## LaY₃O₆ (C2)
r²SCAN with HSE06 band edges results
remark: only lower bounds
p type limit above valence band: 0.64 eV
n type limit below conduction band: 0.04 eV

## AgIn₃P₂Se₂ (P4̄m2), (1 1 4)-oriented surface, outermost layer AgIn₃P₂Se₂, subsurface AgIn₃P₂Se₂, from the bulk band edges
DFT-HSE06 results
ionization potential: 5.6 eV